At the DFT (LDA) level, Y3Pd4 (R-3) (uniaxial strain ∥ [0001]: +1.5%) shows a volume of 19.4 Å³ per atom. At the GFN1-xTB (tight binding) level, GaAl4As5 (Imm2) (+0.5% uniaxial strain along [001]) shows an energy relative to the unstrained cell of 0.085 meV/atom and a uniaxial stress, positive in tension of 0.247 GPa. According to rev-vdW-DF2, SnPt2S3Se3 (P3m1) (uniaxial strain ∥ [11-20]: +1.5%) (remark: doubtful: the gap is so narrow that the bands may be crossed or inverted) has a computed smallest direct gap of 0.728 eV. At the DFT-PBEsol level, YNbO4 (Cmmm) (at 4.5 GPa) shows a longest distance from O to its first shell of neighbours of 2.035 Å and a change in volume of -2.379 %.